{"formula": "IrO₅W", "sg": "Amm2", "xc": "PET-MAD-S 1.6 (machine-learned potential)", "bulk modulus [GPa]": 209}
{"formula": "AsGaIn₂P₂", "sg": "P3m1", "xc": "MACE-MPA-0 (machine-learned potential)", "bulk modulus [GPa]": 63}
{"formula": "rock-salt tantalum carbide", "sg": "Fm-3m", "case": "under an applied pressure of 3 GPa", "xc": "PET-OMAD-S (machine-learned potential)", "bulk modulus [GPa]": 320, "measured": "TaC (Fm-3m) at ambient pressure: bulk modulus 330 GPa (298 K, isothermal)"}
{"formula": "Fe", "sg": "Im-3m", "case": "started as bcc", "xc": "MACE-MPA-0 (machine-learned potential)", "bulk modulus [GPa]": 204, "measured": "bulk modulus 168.3 GPa (isothermal)"}
{"formula": "MnNi₂Pt₃", "sg": "P2/m", "xc": "PET-OMat-S (machine-learned potential)", "bulk modulus [GPa]": 185}
{"formula": "AgBr", "sg": "Fm-3m", "case": "on the lattice of AgCl", "xc": "GGA-PBEsol", "bulk modulus [GPa]": 97, "measured": "unstrained AgBr (phase not stated): bulk modulus 41.95 GPa (195 K)"}
{"formula": "Cu₂GaO₄Sc", "sg": "P-3m1", "xc": "BLYP", "bulk modulus [GPa]": 126}
{"formula": "Hf4AlN3", "sg": "P63/mmc", "xc": "PET-OMat-S (machine-learned potential)", "bulk modulus [GPa]": 189}